Simulation summary

crystal & space group & system & method & net spin on all the B atoms [electrons] & net spin on all the C atoms [electrons] \\
\hline
C & Fd-3m & B on C's site next to interstitial C, charge 0, spin 1/2, about Cs symmetry & r2SCAN on HSE06 geometries & 0.00 & 1.00 \\